First-principles data

Ga dopant on the Si lattice site at the Shockley partial with 90° between its line and Burgers vector in Si (Fd-3m, cubic) (Burgers vector 1/6⟨112⟩, line along ⟨110⟩, glide plane (111), core structure: glide set, with the double-period reconstruction, one defect per 15.4 Å of line) was studied in dielectric-dependent r²SCAN hybrid on r²SCAN geometries (remark: the same calculation in r2SCAN missed its lab check), where its binding energy to the dislocation (positive if they attract, charge -1) equals 0.39 eV.
Ga dopant on the Ge lattice site at the Shockley partial with 30° between its line and Burgers vector in Ge (Fd-3m, cubic) (Burgers vector 1/6⟨112⟩, line along ⟨110⟩, glide plane (111), core structure: glide set, with its core atoms paired along the line, one defect per 16.1 Å of line) was studied in r²SCAN (remark: this method missed its lab check in Si), where its binding energy to the dislocation (positive if they attract, charge -1) equals 0.16 eV.
Within r²SCAN on PBEsol geometries, a vacant W lattice site at the 1/2⟨111⟩ pure edge dislocation in W (Im-3m, cubic) (Burgers vector b = 1/2⟨111⟩, ξ = ⟨112⟩, glide on (110), linear defect density of 1 per 7.7 Å) (remark: this method missed its lab check) is found to have a binding energy to the dislocation (positive if they attract) of 2.53 eV.
Within HSE06 on r²SCAN geometries, Mn_Ga at the Ga core of the 90° Shockley partial dislocation in GaAs (F-43m, cubic) (Burgers vector 1/6⟨112⟩, line along ⟨110⟩, glide plane (111), core structure: glide set, with the double-period reconstruction, one defect per 16.0 Å of line) (remark: the same calculation in r2SCAN missed its lab check in Si; includes the potential of a charged line, which depends on the cell) is found to have a binding energy to the dislocation (positive if they attract, Fermi level at mid-gap, charge +1 at the core and -1 in the bulk) of 0.29 eV, a binding energy to the dislocation (positive if they attract, charge +1) of 1.59 eV and a binding energy to the dislocation (positive if they attract, charge -1) of 0.19 eV.
Ni_i at the C-terminated core of the 90° Shockley partial of a basal-plane dislocation in SiC (P6_3mc, hexagonal) (4H polytype, Burgers vector 1/3⟨1-100⟩, line along ⟨11-20⟩, glide plane (0001), core structure: glide set, with the double-period reconstruction, one defect per 12.3 Å of line) was studied in dielectric-dependent r²SCAN hybrid on r²SCAN geometries (remark: the same calculation in r2SCAN missed its lab check in Si), where its binding energy to the dislocation (positive if they attract, charge 0) equals 2.55 eV.
Within RPBE on PBEsol geometries, Ir-site P impurity at the edge dislocation (b = 1/2⟨110⟩) in Ir (Fm-3m, cubic) (Burgers vector b = 1/2⟨110⟩, ξ = ⟨112⟩, glide on (111), linear defect density of 1 per 9.4 Å) (remark: the same calculation in r2SCAN missed its lab check in other metals) is found to have a binding energy to the dislocation (positive if they attract) of 2.97 eV.
Within PBEsol, S interstitial at a basal ⟨a⟩ edge dislocation in Ru (P6_3/mmc, hexagonal) (dislocation with 1/3⟨11-20⟩ Burgers vector on the (0001) slip plane, line parallel to ⟨1-100⟩, supercell length 9.3 Å per defect along the line) (remark: the same calculation in r2SCAN missed its lab check in other metals) is found to have a binding energy to the dislocation (positive if they attract) of 5.17 eV.
Interstitial N at the 1/2⟨110⟩ 60° dislocation in Rh (Fm-3m) (Burgers vector 1/2⟨110⟩, line along ⟨110⟩, glide plane (111), one defect per 8.0 Å of line) was studied in PBEsol (remark: the same calculation in r2SCAN missed its lab check in other metals), where its binding energy to the dislocation (positive if they attract) equals 1.02 eV.